Simulation summary

We ran mBEEF on monoclinic AcCFN2 (010) (space group P21/m, no. 11) (10.3 Å thick) and found that its electron affinity is 1.17 eV.